Calculated properties

Crystal & Theory & V spin moment [μB] \\
\hline
A15 vanadium-gallium & r²SCAN+rVV10 & 1.14 \\